DFT results

scalar-relativistic ωB97M-V run on neon–zirconium neutral-atom pair in isolation, spin-polarized (unrestricted), lowest state found (remark: unlike r2SCAN's) finished: 2M_S at R = 2 Å = 2, 2M_S at R = 2.2 Å = 2, 2M_S at R = 2.4 Å = 2, 2M_S at R = 2.6 Å = 2, 2M_S at R = 2.8 Å = 2
scalar-relativistic ωB97M-V run on vanadium–indium neutral-atom pair in isolation, spin-polarized (unrestricted), lowest state found (remark: unlike r2SCAN's) finished: 2M_S at R = 2.4 Å = 4
scalar-relativistic PBE0 run on phosphorus–cobalt neutral-atom pair in isolation, spin-polarized (unrestricted), lowest state found (remark: unlike r2SCAN's) finished: 2M_S at R = 1.5 Å = 4, 2M_S at R = 1.8 Å = 2
scalar-relativistic Hartree-Fock run on an isolated pair of neutral Cs and Au atoms, lowest electronic state found, spin-unrestricted (remark: unlike r2SCAN's) finished: 2M_S at R = 0.9 Å = 2
scalar-relativistic r²SCAN run on osmium–bismuth neutral-atom pair in isolation, spin-polarized (unrestricted), lowest state found (remark: spin-contaminated, so the true ground state's may differ) finished: 2M_S at R = 0.45 Å = 1, 2M_S at R = 2.2 Å = 1, 2M_S at R = 2.4 Å = 1
scalar-relativistic r²SCAN run on sodium–copper neutral-atom pair in isolation, spin-polarized (unrestricted), lowest state found finished: 2M_S at R = 1.3 Å = 0.00, 2M_S at R = 1.4 Å = 0.00, 2M_S at R = 1.5 Å = 0.00, 2M_S at R = 1.6 Å = 0.00, 2M_S at R = 1.8 Å = 0.00, 2M_S at R = 2 Å = 0.00
scalar-relativistic CCSD(T) run on silver–iridium neutral-atom pair in isolation, spin-polarized (unrestricted), lowest state found (remark: unlike r2SCAN's) finished: 2M_S at R = 0.9 Å = 0.00, 2M_S at R = 1.4 Å = 0.00, 2M_S at R = 1.5 Å = 0.00, 2M_S at R = 1.6 Å = 0.00
scalar-relativistic ωB97M-V run on beryllium–iron neutral-atom pair in isolation, spin-polarized (unrestricted), lowest state found (remark: unlike r2SCAN's) finished: 2M_S at R = 1.6 Å = 4
scalar-relativistic ωB97M-V run on ruthenium–cesium neutral-atom pair in isolation, spin-polarized (unrestricted), lowest state found (remark: unlike r2SCAN's) finished: 2M_S at R = 2.4 Å = 1
scalar-relativistic r²SCAN run on an isolated pair of neutral Kr and Bi atoms, lowest electronic state found, spin-unrestricted finished: 2M_S at R = 3.75 Å = 3
scalar-relativistic LDA run on iron–silver neutral-atom pair in isolation, spin-polarized (unrestricted), lowest state found (remark: unlike r2SCAN's) finished: 2M_S at R = 1.5 Å = 3, 2M_S at R = 1.6 Å = 3, 2M_S at R = 1.8 Å = 3
scalar-relativistic Hartree-Fock run on an isolated pair of neutral Cd and Os atoms, lowest electronic state found, spin-unrestricted (remark: unlike r2SCAN's) finished: 2M_S at R = 0.7 Å = 2, 2M_S at R = 1.2 Å = 4, 2M_S at R = 1.5 Å = 2, 2M_S at R = 1.6 Å = 4, 2M_S at R = 1.8 Å = 4